Simulation summary

Compound; System; Functional; Remark; min(a_pc, b_pc, c_pc) [Å]; Median of the three pseudocubic lattice parameters [Å]; Longest pseudocubic axis [Å]
Pbcn-phase HfO₂ with Lu substituting 6.25% of the cations, compensated by O vacancies at 1.56% of O sites; lattice-matched to the polar phase's (001) plane under -2% biaxial strain, own minimum-energy orientation, cation disorder from a single Hf₃₀Lu₂O₆₃ SQS; r2SCAN meta-GGA; not checked against measurements; 4.940; 5.149; 5.724
polar orthorhombic HfO₂ (space group 29) with cation-site Sc at 6.25% and compensating O vacancies on 1.56% of the O sublattice; lattice-matched to the polar phase's (111) plane under -2% biaxial strain, own minimum-energy orientation, cation disorder from a single Hf₃₀Sc₂O₆₃ SQS; DFT-LDA; not checked against measurements; 4.947; 4.978; 5.128